First-principles data

formula & case & functional & remark & conduction band minimum below the vacuum level [eV] \\
\hline
SnTiZrSe6 & atomically thin sheet & HSE06 & - & 5.2 \\
SnSSe & atomically thin sheet & HSE06 & - & 4.9 \\
ScBCO & atomically thin sheet & PBEsol & doubtful & 4.3 \\
MoTe2 & atomically thin sheet, uniaxial strain of +4.5% in the sheet plane, transverse to the shortest primitive vector, no Poisson relaxation & PW91 & - & 4.0 \\
ordered Sn0.5Ge0.5Se & atomically thin sheet, +1.2% equibiaxial in-plane strain & LDA & - & 4.1 \\
SnGeTe2 & sheet & HSEsol & doubtful & 3.2 \\
Mg2SnSe6Te & sheet & HSE06 & - & 4.4 \\
ReVS4 & atomically thin sheet, lattice fixed to that of MoReS4 & PBEsol & - & 4.5 \\
Sn2Ge2SSe3 & atomically thin sheet, +1% equibiaxial in-plane strain & rev-vdW-DF2 & doubtful & 3.4 \\
ordered SnS1.5Se0.5 & atomically thin sheet & PBE+SOC & doubtful & 5.1 \\
ordered W0.5Mo0.5Te2 & atomically thin sheet & PBE & - & 3.7 \\
KI & sheet, on the lattice of TlI & r2SCAN & - & 1.2 \\
Bi2Sb4Se3Te6 & atomically thin sheet, +2% equibiaxial in-plane strain & PBEsol & - & 4.9 \\
BiSb3Se2Te4 & atomically thin sheet, +0.8% in-plane uniaxial strain perpendicular to the shortest lattice vector & HSE06 & - & 4.3 \\
MoS2 & atomically thin sheet & PBE & - & 4.3 \\
GeBi2Te4 & atomically thin sheet & r2SCAN & - & 4.1 \\